Compound & Symmetry & Theory & Formation energy [eV/atom] \\
\hline
VRuPtPd & Pmmm & TM & -0.25 \\
Sc$_{6}$Sn$_{2}$O & #164 & MACE-MPA-0 (machine-learned potential) & -1.09 \\